Computed values

bare TiN(100), reaction Ru(EtCp)(dmpd) → C14H19Ru* + H* (by C-H scission, with the H going to the surface's N; Ru(EtCp)(dmpd) = (2,4-dimethylpentadienyl)(ethylcyclopentadienyl)ruthenium), 1.16 nm² cell
functional: rev-vdW-DF2//r²SCAN+rVV10
remark: r2SCAN+rVV10 missed its lab check on barriers
activation energy from the adsorbed state: 1.11 eV
ΔE‡ relative to the separated reactants: 0.15 eV

gas-phase ion-pair formation e⁻ + SnMe(OMe)2 → Sn(OMe)2⁺ (rearranged) + CH3⁻ + e⁻
functional: B2GP-PLYP-D3(BJ)//ωB97X-D3(BJ)
remark: not checked against measurements
thermochemical threshold at 0 K: 9.05 eV

C (carbon) [Fd-3m, no. 227], 1/2[110](001) slip, cut between adjacent atomic planes with a spacing of 0.89 Å
functional: DFT (r2SCAN)
slip vector magnitude: 2.517 Å

trigonal yttrium oxide fluoride, phosphorus incorporated on the yttrium sublattice (PY), each chemical potential set to the energy per atom of the pure element
functional: r²SCAN with HSE06 band edges
remark: not checked against measurements
defect formation energy at mid-gap: 5.75 eV
most stable charge state with the Fermi level at midgap: 2 e